Computed values

crystal; space group; system; method; remark; result
non-crystalline In–Ga–Zn oxide with [In]:[Ga]:[Zn] = 2:1:2; -; O atom (bonded to 2 In and 2 Zn at 1.95 to 2.51 Å), pristine, quenched model 3; r2SCAN with semicore states; "such values missed their lab check; a learned potential made the glass"; electric quadrupole coupling constant C_Q of the O-17 nucleus -3.79 MHz
amorphous InGaZnO4 (cooled at 3 K/ps); -; "O atom (bonded to 2 In, 1 Ga and 1 Zn; 3.43 Å from the defect) at an O vacancy holding two H (charge 0; as two H on metals; the missing O was bonded to 1 In, 1 Ga and 1 Zn; nearest metals Zn at 2.1 Å, In at 2.1 Å, Zn at 2.7 Å, Ga at 3.0 Å and Ga at 3.1 Å)"; HSE06 on r2SCAN geometries; "such values missed their lab check; a learned potential made the glass"; electric quadrupole coupling constant C_Q of the O-17 nucleus 2.21 MHz
wurtzite GaN with Sc on 50% of the cation sites; -; stress-free, one quasi-random Ga24Sc24N48 cell, uniform polarization reversal through the layered hexagonal structure; HSE06 on r2SCAN+rVV10 geometries; -; calculated band gap (at the transition state) 2.55 eV
a single Ru adatom on Ru(0001) with Pd in a quarter of its top layer; -; -; DFT (PBEsol); "the same calculation in r2SCAN+rVV10 missed its lab check on metal adatoms; the added element's arrangement is assumed"; atomic adsorption energy with respect to the isolated atom (negative means binding) -6.469 eV
fragmentation of an isolated C6F12O molecule into CF3CFC(O)CF2CF3⁻ and CF3 upon electron attachment; -; parent molecule: perfluoro(2-methyl-3-pentanone); PBE0-D3(BJ)//ωB97X-D3(BJ); not checked against measurements; thermochemical threshold at 0 K -0.15 eV
the gas-phase reaction Cu(dmap)2 + H2O → Cu(OH)(dmap) + Hdmap; -; dmap: 1-dimethylamino-2-propoxo; ωB97M(2)//PBE0-D3(BJ); "not checked against measurements; the saddle lies below the separated products; the barrier from the reactants' complex may be much higher"; one-step enthalpic barrier at 298 K, measured from the isolated reactants 8.5 kJ/mol
monoclinic hafnium oxide; P21/c; C_{O}, O site with Hf coordination number 3 and average bond distance 2.08 Å, supercell moment 0 μB for charge +6, 1 μB for charge +5; DD-r2SCAN; "it has rearranged away from the named sites; one charge is never the lowest (negative U); an unsure charge correction; other motions may carry the capture; such barriers missed their lab check, and real ones can be far lower"; nonradiative electron capture barrier in the Marcus approximation, charge state +6 before capture 0.27 eV
2H-molybdenum diselenide; P63/mmc; Zn_{i}, chemical potentials referenced to the elemental phases; rev-vdW-DF2 with HSE06 band edges; "a lower state may be missing; not checked against measurements"; "defect formation energy with E_F halfway between the VBM and CBM 1.51 eV; q minimizing the formation energy E_f(q) at E_F = E_g/2 above the VBM 0.00 e"